Computed values

| formula | case | theory | remark | theoretical Bi s gap-level centroid, E − E_VBM [eV] | theoretical lower edge of the Bi s gap level relative to the VBM [eV] | theoretical E_top − E_VBM of the Bi s in-gap band [eV] | filling of the Bi s level in the gap [%] | share on Bi of the Bi s level in the gap [%] |
|---|---|---|---|---|---|---|---|---|
| β-Ga2O3 (C2/m) with 4.17% Bi occupancy of the Ga sublattice (N_Bi = 1.6×10²¹ cm⁻³) | periodic array of neutral dopants, site beside 6 O, at the undoped r2SCAN lattice, site symmetry m, no spin-orbit coupling | TASK on r2SCAN geometries | not checked against measurements | 1.46 | 1.32 | 1.53 | 100 | 28 |